{"formula": "a-Ta0.54Zr0.26Ti0.2Ox", "xc": "DFT-r2SCAN", "remark": "a learned potential made the glass", "static relative permittivity": 22.0}
{"formula": "amorphous silicon lanthanum yttrium oxynitride (Si0.57La0.32Y0.11O1.32N0.31)", "xc": "r²SCAN+rVV10", "remark": "a learned potential made the glass", "mass density [g/cm3]": 4.330, "elastic modulus [GPa]": 91.0, "avg. CN of cations": 5.23, "mean bond distance [Å]": 2.131, "energy of formation from the elements [eV per atom]": -2.98}